DFT results

HSE06 hybrid DFT run on NaIO3 in Pmn21 finished: photon energy at which the absorption coefficient reaches 10 μm⁻¹ = 3.678 eV, optical reflectance for 589 nm light = 11.79 %, index of refraction at 589 nm = 2.046, k at 589 nm = 0.000, index of refraction at 193 nm = 2.046, k at 193 nm = 0.917 [lab value: NaIO3 (orthorhombic, Pnma): refractive index = 1.74 (at 589 nm, greatest principal value)]
r2SCAN meta-GGA run on CaHfIrAl in F-43m finished: photon energy at which the absorption coefficient reaches 10 μm⁻¹ = 1.920 eV, optical reflectance for 589 nm light = 61.21 %, index of refraction at 589 nm = 7.287, k at 589 nm = 2.542, index of refraction at 193 nm = 1.297, k at 193 nm = 2.121